First-principles data

At the optB88-vdW level, the (100) surface of SrCo2Ga2 (P4/nmm) (6.2 Å film) shows a calculated band gap of 0.00 eV. According to HSE06, the neutral point defect O(i) in Mo3Zn (Pm-3n) (32-atom simulation cell, Mo-rich chemical potentials) (remark: doubtful: it includes the strain energy of another functional's geometry) has a defect formation energy of 0.26 eV. At the PBEsol level, a film, in (100) orientation, of Sr2IrO3 (thickness: approx. 7 Å, indexing: ordered cell, substitution: Cu for outermost Ir) shows a density of states within about 0.2 eV of the Fermi level of 0.268 states/eV per atom. At the HISS level, Mg2NiCoSb2 (Ibam) shows a calculated band gap of 0.00 eV. At the r2SCAN+SOC level, the neutral point defect Sb(Sr) in Sr2PdPt3Sb4 (P-4m2) (30-atom supercell) shows a density of states within about 0.4 eV of the Fermi level of 0.419 states/eV per atom. According to HSE06, the (100) surface of FrNa2SbS4 (I-42m) (11.0 Å film) has an ionization energy of 6.45 eV. According to HSE06, a film, in (100) orientation, of BaRh2GeP (thickness ≈ 8 Å, Ru substituted for the outermost Rh) has a work function of 4.09 eV. According to optB88-vdW, the point defect Ge(Ru) in rutile-type ruthenium dioxide (1 out of 8) (remark: doubtful: it includes the strain energy of another functional's geometry) has a substitution energy of -0.81 eV.